Simulation summary

Within DFT (PBE), Rb4CrPtF12 [R-3m] is found to have a net magnetic moment μ of 0.1 μB/atom.